Calculated properties

compound & space group & case & functional & remark & result \\
\hline
CH2OH* on Cl-precovered Mo(110), 5.3 Cl nm⁻² & - & cell cross-section 1.12 nm^2 & r2SCAN+rVV10//rev-vdW-DF2 & the same calculation in rev-vdW-DF2 missed its lab check on clean surfaces; the layer rearranges into a higher form than its reference, and a lower one may exist & formation energy (against CH4(g), H2O(g) and H2(g)) 1.17 eV; change in adsorption energy from the clean surface (positive if weaker) 0.71 eV \\
gaseous Ti(SiH3)(NMe2)3 & - & name: tris(dimethylamido)(silyl)titanium & binary-encounter-Bethe (BEB) theory on G0W0 levels//ωB97X-D3(BJ) & not checked against measurements & electron-impact ionization rate coefficient (Maxwellian electrons, kT = 2 eV) 1.5e-15 m³/s; electron-impact ionization rate coefficient (Maxwellian electrons, kT = 3 eV) 1e-14 m³/s; electron-impact ionization rate coefficient (Maxwellian electrons, kT = 5 eV) 5.7e-14 m³/s; electron-impact ionization rate coefficient (Maxwellian electrons, kT = 10 eV) 2.7e-13 m³/s \\
a bilayer of α-In2Se3-type In2S3 (fourfold side up) on α-In2Se3-type In2S3 (fourfold side down) in AbBcA BaCcB stacking & - & at +2% biaxial strain, sites lettered from the bottom, anions in capitals & HSE06-D3(BJ) on r2SCAN+rVV10 geometries & not checked against measurements & electrostatic potential step (vacuum above minus below) -21.3 mV \\
amorphous SiO2 surface with 4.1 OH groups per square nanometer & - & reaction O-H* + O-Y(MeCp)2* → (O)2Y(MeCp)* + MeCpH (later ligand exchange; following O-H* + Y(MeCp)3 → O-Y(MeCp)2* + MeCpH; the grafted Y is bonded to one O and one OH of the surface), slab area 1.45 nm² per cell & rev-vdW-DF2//r2SCAN+rVV10 & not checked against measurements; one patch of a glass that a learned potential made & reaction energy (to the separated products) 1.79 eV; reaction energy (to the separated products, at the best site found) 1.24 eV; reaction energy (to the adsorbed products, before desorption) -0.02 eV; desorption energy of the gaseous product 1.81 eV \\
fluorinated anatase TiO2(101), with 5.2 terminal F and 5.2 bridging F per nm², after replacing 0.9 O per nm² by 2 F each & - & reaction O(surface) + F2(g) → 2 F(surface) + 1/2 O2(g), 1.16 nm² cell & HSE06//r2SCAN+rVV10 & not checked against measurements; a rebuilt layer, which a real surface needn't reach & mean reaction energy (from zero up to this coverage) -3.39 eV \\
amorphous In-Zn oxide (In:Zn = 5:1) & - & In atom (bonded to 5 O at 2.07 to 2.22 Å) (the higher in coupling of 2 such), defect-free, quenched sample 7 & r2SCAN with semicore states & such values missed their lab check, which had only other elements; a learned potential made the glass & quadrupole coupling C_Q of ¹¹⁵In 406 MHz \\
4H-SiC & P6_3mc & Ca on the Si site (CaSi), 4H polytype, charge 0, spin 1, on the quasi-cubic site of Si, about Cs symmetry, nucleus: Si with 4 C at 1.85 to 1.88 Å, 1.85 Å from the atom with the most spin, mean of 2 alike & hybrid DFT (HSE06) & - & net spin on the atom (in its Voronoi cell) 0.001 electrons; net s spin on the atom (in its PAW sphere) -0.003 electrons; net p spin on the atom (in its PAW sphere) -0.009 electrons; net d spin on the atom (in its PAW sphere) 0.009 electrons \\
gaseous CCl2BrI & - & name: bromodichloroiodomethane & binary-encounter-Bethe (BEB) theory on G0W0 levels//ωB97X-D3(BJ) & not checked against measurements & total electron-impact ionization cross section at 12 eV 0.976 Å²; total electron-impact ionization cross section at 15 eV 3.76 Å²; total electron-impact ionization cross section at 20 eV 8.19 Å²; total electron-impact ionization cross section at 30 eV 13.8 Å²; total electron-impact ionization cross section at 50 eV 17.7 Å²; total electron-impact ionization cross section at 70 eV 18.0 Å² \\
a-InGaO (In:Ga = 1:1) & - & O atom (bonded to 2 In and 1 Ga at 1.84 to 2.24 Å), non-defective cell, melt-quench realization 8 & LAK on r2SCAN geometries & such values missed their lab check; a learned potential made the glass; the sign means little, as η is near 1 & quadrupole coupling C_Q of ¹⁷O 4.25 MHz \\
ZrO2/SiO2 on Si(001) & - & O atom (bonded to 2 Si at 1.67 to 1.68 Å with an angle of 168°; 1.7 Å from the defect's centre; 2.5 Å into the amorphous SiO2 from the Si/SiO2 interface at the channel's upper face) at interstitial H (charge +1; 1.0 Å into the amorphous SiO2 from the Si/SiO2 interface at the channel's upper face) in a stack & PBEsol ΔSCF on HSE06 geometries & atoms' shifts narrowly missed their lab check; one small model of the interface & core-level O 1s binding-energy shift (relative to the mean line inside the amorphous SiO2 on the channel's upper face without the defect) 0.77 eV; initial-state part of the O 1s shift (relative to the mean line inside the amorphous SiO2 on the channel's upper face without the defect) 1.05 eV; final-state (screening) part of the O 1s shift (relative to the mean line inside the amorphous SiO2 on the channel's upper face without the defect) -0.28 eV \\
NH2/NH-terminated a-Si3N4, reconstructed, then dosed with HF at 5.2 nm⁻² & - & recoil ejection of SiF(NH2)2 from the surface, one run with SiF(NH2)2 recoiling as a unit at an initial 11.61 eV along the outward normal, bound to the surface by 1 Si–N bond, its Si starting 1.87 Å below the uppermost atom, 1.16 nm² supercell at 0 K & r2SCAN molecular dynamics & a learned potential made the glass & force pulling the SiF(NH2)2 back (at 10.3 fs) 4.15 eV/Å; force pulling the SiF(NH2)2 back (at 20.78 fs) 4.50 eV/Å; force pulling the SiF(NH2)2 back (at 32.55 fs) 4.10 eV/Å; force pulling the SiF(NH2)2 back (at 47.55 fs) 3.75 eV/Å; force pulling the SiF(NH2)2 back (at 65.55 fs) 2.68 eV/Å; force pulling the SiF(NH2)2 back (at 91.05 fs) 1.06 eV/Å \\
Ir(Me-amd)(CO)2 adsorbed on Ir(111) precovered with 11.2 Al per nm² & - & 1.61 nm² cell, Me-amd: N,N'-dimethylacetamidinate & rev-vdW-DF2 & the surface itself rearranges; an adsorbed state may be short-lived; the search may have missed a lower arrangement of the layer & net Bader charge on the adsorbate -3.86 e; work function change on adsorption -0.28 eV; highest harmonic wavenumber of the adsorbate 3068 cm-1 \\
Si cluster model (ten-atom cage, H-capped as for a (100) face), edge SiH-H, Si-H bond cleavage by NH2O⁻ in water & - & 3 additional explicit water molecules, 1 M etchant, associative mechanism & r2SCAN-D4/SMD//B3LYP-D4 & this method missed its lab check & Gibbs energy barrier at 25 °C (largest rise from the reactants or any minimum reached first) 59.3 kJ/mol; log10 of the Eyring rate per bond in s⁻¹ (25 °C, 1 mol/L of etchant) 2.4 \\
zircon-type HfSiO4 & - & O monovacancy next to an O monovacancy (VO–VO), charge -2, atom: O with 1 Si at 1.58 Å and 1 Hf at 2.01 Å, 4.2 Å from the defect & r2SCAN ΔSCF & such values missed their lab check & core-level O 1s binding-energy shift (relative to the perfect crystal) -1.33 eV; initial-state part of the O 1s shift (relative to the perfect crystal) -1.33 eV; final-state (screening) part of the O 1s shift (relative to the perfect crystal) 0.00 eV \\
Pt2Si & I4/mmm & freestanding 0.2 nm thick membrane with (112) surface orientation, made, 1 monolayer, 300 K, transport along [11-1] & DFT (r2SCAN) & not checked against measurements & ballistic conductance per width (Fermi level shifted by -0.2 eV) 2.38 G₀/nm; ballistic conductance per width (Fermi level shifted by -0.1 eV) 2.52 G₀/nm; ballistic conductance per width (Fermi level shifted by +0.1 eV) 2.86 G₀/nm; ballistic conductance per width (Fermi level shifted by +0.2 eV) 3.09 G₀/nm \\
Co in place of one Cu atom 2.1 Å below the Cu(111) surface & - & - & BEEF-vdW on rescaled rev-vdW-DF2 geometries & the same calculation in rev-vdW-DF2 missed its lab check on pure metals; its moment differs between functionals, so its structure may too; a lower magnetic state may have been missed & substitution energy (Co taken from ferromagnetic solid Co, Cu returned to solid Cu) 0.66 eV \\
an In dangling bond (backed by two P and one O) near the interface of Al2O3 on In-terminated InP(001) & - & 0.4 Å into the InP from interface 2, the lower cation-terminated (001) face of InP against Al2O3, total charge 0, reaction: In-H + H′2 → In-H′ + HH′ & RPBE & one path at one site in one model; the products have a lower arrangement; not checked against measurements & reverse barrier 0.37 eV; reaction energy (final less initial state) 0.27 eV \\
aqueous-phase hydrolysis of the Si-O linkage by water in the Si(OSiH3)F2-OSiH3 cluster representing SiO2 & - & 1 additional explicit water molecule(s), neat water, associative pathway & ωB97M-V/SMD//B3LYP-D4 & this method missed its lab check & Gibbs energy barrier at 25 °C (largest rise from the reactants or any minimum reached first) 71.4 kJ/mol; log10 of the Eyring rate per bond in s⁻¹ (25 °C, in pure water) 0.3 \\
bare AlN (10-10) substrate & - & C atom (in C12H10Co2O6; bonded to O and Co, and to N of the surface; one of 2 alike) of reacted dicobalt hexacarbonyl tert-butylacetylene (rearranged), 0.59 nm⁻² coverage & r2SCAN on r2SCAN+rVV10 geometries & other products may be lower; less sure, as electrons probably drifted into a level that the hole pulls down & Bader charge of C (with the core hole, counting its charge) 0.16 e; adsorbate's gain of Bader electrons with the core hole (which overstates the charge transfer) 0.98 \\
perovskite BaZrO3 with 1 Al for Zr and 1 Ta for Zr in 8 formula units & - & lowest arrangement found, stress-free, space group Pm-3m & r2SCAN+rVV10 & not checked against measurements & mean bond length of Ta 2.002 Å; shortest bond of Ta 2.002 Å; effective coordination number of Ta 6; largest displacement of Ta from its ideal site 0.00 Å; largest displacement of O from its ideal site 0.07 Å \\
amorphous InGaZnO4 surface with 6.9 OH groups per nm² & - & band of the Ga-O stretch of OH bonded to Ga (mixed with the bend of OH bonded to two Zn; the lower in wavenumber of 2 such; 2 modes per cell) at the reacting site before the step O-H* + WF6 → O-WF5* + HF, supercell cross-section 1.2 nm² & DFT (PBEsol) & one small patch, and a learned potential made the glass & mean length of the stretching bonds 1.829 Å \\
a-GaZnO (Ga:Zn = 5:1) & - & O atom (bonded to 2 Ga and 1 Zn; 2.77 Å from the defect) at interstitial H (charge +1; as a hydroxyl; nearest metals Ga at 2.5 Å, Ga at 2.6 Å, Ga at 2.6 Å, Ga at 2.7 Å and Ga at 3.3 Å) & DFT (r2SCAN) & not checked against measurements; a learned potential made the glass; includes a lasting rearrangement of the glass; without the cell's charged background, about 0.2 eV higher per unit of positive charge; with the core hole its sign may differ & initial-state O 1s binding-energy shift (relative to its element's mean in the defect-free film) -0.78 eV; initial-state O 1s binding-energy shift (relative to the same atom without the defect) -0.74 eV \\
O3 adsorbed on fluorinated wurtzite ZnO(0001), with 5.6 bridging F per nm² & - & coverage 0.92 per nm², intact & r2SCAN+rVV10 & the gap nearly closes, so it's sensitive to the cell and method; the slab has an unscreened polarization field; a bond of the surface opens & net Bader charge on the adsorbate -0.70 e; vacuum level shift on adsorption 0.42 eV; magnitude of the adsorbate's Hirshfeld spin moment 0.86 μB \\
an extra Zr atom in amorphous Ta4N & - & relaxed from the largest voids, mean over sites & PBEsol on r2SCAN geometries & the same calculation in r2SCAN missed its lab check; a learned potential made the glass; single hops understate the barrier to diffusion & barrier of the easiest single hop 2.35 eV; solution energy at the easiest hop's saddle (against bulk Zr) 2.56 eV \\
Ca on Ga's site with added H near the interface of Al2O3 on GaN(0001) & - & Ga-face GaN(0001)/Al2O3, interface no. 1, 3.3 Å on the GaN side & HISS & one site in one model; its depth differs with its charge; not checked against measurements & passivation reaction energy (negative if exothermic) exchanging atoms with H2 molecules (Fermi level at mid-gap of GaN) -0.90 eV \\
MgO(111) pre-hydroxylated to 13.1 bridging OH per nm², with 2.2 HCl per nm² subsequently adsorbed & - & removal of one surface atom as H2O(g), 0.92 nm^2 surface supercell & RPBE//r2SCAN+rVV10 & not checked against measurements; an upper bound & removal energy (at the easiest site found, with any ligands taken from the surface) 0.56 eV \\
an O vacancy with added Cl near the interface of HfO2/SiO2 on Si(001) & - & 0.1 Å into the amorphous SiO2 from interface 1, the upper (001) face of Si against SiO2 & hybrid DFT (HSE06) & one site in one model & net spin moment (charge state +1) 0.00 μB; length of the Cl atom's shortest bond, to Si (charge state +1) 2.181 Å; intrinsic atomic orbital (IAO) charge of the Cl atom (charge state +1) -0.11 e \\
the reaction 3 Ni(tmeda)Cl2(g) + 7 AlI3(g) → Ni3Al(s) + 6 AlClI2(g) + 3 tmeda(g) + 9/2 I2(g) & - & tmeda: tetramethylethylenediamine & r2SCAN+rVV10//rev-vdW-DF2 & this method missed its lab check, putting depositions too far uphill & electronic reaction energy 5.33 eV; reaction free energy with each gas at 1 bar (200 °C) 2.08 eV; reaction free energy with each gas at 1 bar (300 °C) 1.49 eV; reaction free energy with each gas at 1 bar (400 °C) 0.89 eV \\
the reaction Ru(CH3C(O)CHC(CH2)O)* → Ru* + CH3C(O)CHC(CH2)O* on Al/Ru-terminated RuAl(110) & - & - & harmonic transition-state theory on rev-vdW-DF2 & this method missed its lab check on barriers; the saddle has no imaginary mode on a rigid slab & log10 of the forward rate constant in s⁻¹ (200 °C) 5.6; log10 of the forward rate constant in s⁻¹ (300 °C) 6.9; log10 of the forward rate constant in s⁻¹ (400 °C) 7.9; log10 of the backward rate constant in s⁻¹ (300 °C, per site at unit coverages) 9.3 \\
O at the Σ19 (116)[1-10] symmetric tilt grain boundary in bcc W & - & one solute atom per 0.62 nm² & RPBE & only its sign in r2SCAN was checked against measurements & Rice-Wang change in the work of separation per solute atom (negative if embrittling) (solute at its most stable site on either fracture surface) -1.88 eV \\
the aqueous cleavage of the Si-N bond of Si(NH2)3-NH2 (a cluster model of silicon nitride) by H3PO4 & - & no further explicit waters, etchant at 1 mol/L, an alternative to the lowest path found, associative path & ωB97M-V/SMD//B3LYP-D4 & this method missed its lab check; ωB97M-V's Si-N barriers are far below those from measured etch rates & Gibbs energy barrier at 25 °C (largest rise from the reactants or any minimum reached first) 33.2 kJ/mol \\
hydroxylated monoclinic ZrO2(-111) surface (4.5 bridging OH/nm²) & - & C atom (bonded to 3 H and C; one of 2 alike) of intact adsorbed ZnEt2, 0.75 nm⁻² coverage & r2SCAN ΔSCF on r2SCAN+rVV10 geometries & its lab check passed, but had no case like this; a bond of the surface opens & core-level C 1s binding energy (from the vacuum level of the adsorbate-free surface, calibrated to one measured line) 288.96 eV \\